Q: What does r2SCAN give for an O atom (bonded to 1 In, 1 Ga and 1 Zn; to 1 In, 1 Ga and 2 Zn without the defect; 3.37 Å from the defect) at interstitial H (charge -1; as a hydroxyl; nearest metals Zn at 2.3 Å, Zn at 2.5 Å, Ga at 2.6 Å, Zn at 2.6 Å and Ga at 2.7 Å) in glassy InGaZnO4 (remark: such values missed their lab check; a learned potential made the glass; metals trap two of the electrons, and in HSE06 such forms are almost never as stable as charge +1)?
A: The NQCC C_Q for ¹⁷O is 5.02 MHz and the electric-field-gradient (EFG) asymmetry η is 0.17.